DFT results

formula; space group; system; method; remark; ionization energy [eV]; expt.
Ga5P3As2; R3m; (11-20) surface, 5.9 Å film; PBE0; -; 6.00; -
TlKCl2; No. 164; (10-10) facet, 15.0 Å thin film; PBE+D4; -; 6.07; -
CuAgO; No. 95; (100) facet, 13.2 Å thin film; HSEsol; -; 6.29; -
AlIn2P2As; No. 8; (010) facet, 8.2 Å thin film; SCAN; -; 5.51; -
Sn2SSe; No. 38; sheet, 2-layer stack; r2SCAN+rVV10; doubtful; 4.51; -
PbSnSTe; R3m; (11-20) surface, 6.6 Å film; PW91; -; 4.51; -
AlGa4P5; No. 160; (11-20) facet, 7.7 Å thin film; vdW-DF-cx; -; 5.31; -
Ta2O5; No. 65; (010) facet, 19.7 Å thin film; PBE; -; 5.60; -
AlBaSiH; No. 156; (11-20) facet, 10.8 Å thin film; PBE; -; 3.71; -
Sb2TeSe2; -; sheet; PBEsol; -; 5.03; -
Ga2PSb; R3m; (11-20) surface, 4.1 Å film; r2SCAN+D3(BJ)-ATM; -; 5.39; -
AlInP2; No. 160; (11-20) facet, 9.9 Å thin film; revPBE+D3(BJ); -; 5.33; -
MnSeO3; No. 62; (100) facet, 6.0 Å thin film; PBEsol; not the ground state; 5.16; -
InSb-I; -; (110) facet, 9.4 Å thin film; PBE; -; 4.56; ionisation energy 4.77 eV (single crystal, (110) face, 300 K, p-type, 5e14 cm-3, photoelectric emission)
Bi2Te2S; -; sheet; HSE06; -; 5.90; -
rutile ZnF2; No. 136; (110) facet, 6.8 Å thin film; TPSS; -; 8.39; -
Al3Sb2P; No. 36; (100) facet, 12.5 Å thin film; PBE; -; 5.11; -
BiRbO2; No. 15; (001) facet, 7.6 Å thin film; PBE; -; 4.36; -
rock-salt ScN; -; (110) facet, 9.5 Å thin film; PBEsol; -; 3.37; -
GeSi5; No. 156; (11-20) facet, d_slab = 5.9 Å, hydrogen termination; r2SCAN+rVV10; -; 4.94; -
SnSSe; No. 8; sheet, 2-layer stack; r2SCAN+rVV10; doubtful; 6.30; -
CdMgS2; No. 156; (11-20) facet, 8.2 Å thin film; PBE; -; 6.34; -
Al3BN4; -; sheet; rVV10; -; 5.41; -
1T-SnSe2; No. 164; sheet, 2-layer stack; PBE+D3(BJ); -; 5.93; -
NaI; Fm-3m; (110) surface, 4.5 Å film; PBE; doubtful: the cell isn't fully relaxed; 5.84; NaI (Fm-3m): ionisation energy 7.3 eV (photoemission threshold)
Pb2SSe; No. 166; (11-20) facet, 10.6 Å thin film; revPBE; -; 4.21; -
PtS2; -; sheet; HSE06@PBE; -; 6.98; -
gamma-AlLiO2; -; (001) facet, 4.7 Å thin film; PBEsol; -; 6.12; -
MoW2S3Se3; No. 8; sheet, 2-layer stack; HSE06@PBE; doubtful; 5.54; -
In3P2As; No. 156; (11-20) facet, 6.4 Å thin film; PBE+D3(BJ); -; 5.00; -
Hf3ZrS4Se4; P3m1; sheet, 2 layers; PBE+D3(BJ); -; 5.69; -
PtZrSn2S4Se4; -; neutral point defect Sn_{Se} (next to 1 Pt and 2 Sn) in a sheet, supercell size: 36 atoms; r2SCAN; doubtful; 5.96; -